DFT results

r2SCAN gives cubic CdRuLa4 [F-43m, No. 216] an interstitial electron count per f.u. of 0.10.